When HfZrO4 (I41/a) (+1% biaxial strain in the (001) plane, other dimensions held) is calculated with HSE06@PBE, the computed band-gap energy is 6.1 eV. When FeCSi (C2/m) (non-spin-polarized) is calculated with WC (remark: doubtful: it includes the strain energy of another functional's geometry), the energy relative to the ferromagnetically initialized state is 19.66 meV per Fe atom. We ran r2SCAN meta-GGA on ZrTaC2 (P-3m1) and found that its enthalpy of formation is -0.9 eV per atom. We ran AM05 on La3Al2In4 (C2/m) and found that its computed band-gap energy is 0.0 eV. We ran r²SCAN+rVV10 on SrCaPt2Al6 (Amm2) and found that its average volume per atom is 20 Å3/atom. We ran PET-OMat-S (machine-learned potential) on ScVMo4 (C2/m) and found that its Hill-averaged shear modulus G_H is 58.42 GPa, its Hill-averaged Young's modulus is 157.8 GPa, its Voigt-Reuss-Hill Poisson ratio ν_VRH is 0.350, its aggregate compressional wave velocity V_P is 5.537 km s⁻¹, its S-wave velocity of the polycrystalline material is 2.657 km s⁻¹ and its Debye temperature from elastic wave velocities is 352.7 K. We ran OFR2 on HfTa2Fe3 (P4/mmm) and found that its average volume per atom is 14 Å3/atom. We ran HSE06 hybrid DFT on Ag2HgSiS4 (Pmn21) ((001)-plane biaxial strain: -1.5%) and found that its computed smallest direct gap is 1.735 eV, its median optical excitation energy is 6.811 eV, its strain energy per atom is 3.512 meV/atom and its ⟨σ_∥⟩ (tension positive) is -1.376 GPa. We ran DFT (PBEsol) on La2NiPtGa4Al8 (I4/mmm) and found that its enthalpy of formation is -0.6 eV per atom. We ran PET-OMat-S (machine-learned potential) on Fe2Li6CuAg (Cm) (remark: without LO-TO splitting) and found that its maximum zone-center phonon frequency (no LO-TO splitting) is 429 cm⁻¹. We ran MACE-MPA-0 (machine-learned potential) on CuGa2PS2 (I-4m2) (uniaxial strain ε = +1.5% along [001]) and found that its strain energy per atom is 0.661 meV/atom and its longitudinal stress in uniaxial tension (+) or compression (−) is 0.718 GPa. When manganese tetraboride (Pnnm) is calculated with DFT (PBEsol) (remark: doubtful: two programs disagree under PBEsol), the optical constant k at λ = 589 nm is 1.018.